Task: estimate the HSE result for AlGaTe2 (space group P4/nmm) (-0.5% biaxial strain in the (001) plane) (remark: doubtful: the k-mesh, or the interpolation on it, may be too coarse).
Answer: density of states N(E) averaged over approximately EF ± 0.2 eV 0.379 states/eV per atom